Q: What does HSE06+D3(BJ)//r2SCAN+rVV10 give for a single Rh adatom on Si0.5Ge0.5(100)-(2×1), with one H on each dimer atom (reactive adsorption included) (remark: the same calculation in r2SCAN+rVV10 missed its lab check; an atom lies within the surface; it reacts with the surface, and a lower structure may well be missing)?
A: The adsorption energy relative to the isolated gas-phase atom (positive = exothermic) is 4.30 eV.